DFT results

We ran HSE on a zirconium substitutional on aluminum in corundum (aluminium oxide) (charge -1, spin 1, about C3 symmetry, nucleus: O with 4 Al at 1.84 to 2.00 Å, 3.2 Å from the atom with the most spin, mean of 3 alike) and found that its p-orbital spin population in the atom's PAW sphere is 0.004 electrons.
We ran HSE on a zirconium substitutional on silicon in quartz (silicon dioxide) (P3221) (charge -1, spin 1/2, about C2 symmetry, nucleus: O with 2 Si at 1.61 to 1.63 Å, 3.42 Å from the atom with the most spin, mean of 2 alike) (remark: a lower, rearranged state exists) and found that its p-orbital spin population in the atom's PAW sphere is 0.001 electrons.
We ran HSE on a chromium substitutional on hafnium in baddeleyite-type hafnium dioxide (charge +1, spin 1/2, about C1 symmetry, nucleus: O with 1 Cr at 2.08 Å and 3 Hf at 2.17 to 2.44 Å, 2.08 Å from the atom with the most spin) and found that its p-orbital spin population in the atom's PAW sphere is -0.015 electrons.